{"formula": "Ir₂AsPO₈", "sg": "No. 44", "xc": "WC", "remark": "doubtful: it includes the strain energy of another functional's geometry", "formation energy referenced to the I41md phases of IrAsO₄ and IrPO₄ [meV per atom]": 11.76}